Computed values

| formula | symmetry | case | method | remark | formation energy relative to that of S's most stable site (extreme Ti-rich limit, where a native defect costs no energy) [eV] | formation energy relative to that of S's most stable site (extreme Si-rich limit, where a native defect costs no energy) [eV] | formation energy relative to that of S's most stable site (chemical potentials midway between their two extremes) [eV] |
|---|---|---|---|---|---|---|---|
| titanium disilicide | #70 | one excess S atom, on the Si sublattice, displacing the host Si, axes ordered a < b < c | RPBE | not checked against measurements; a lower pair with a displaced host atom isn't counted | 3.15 | 1.64 | 2.31 |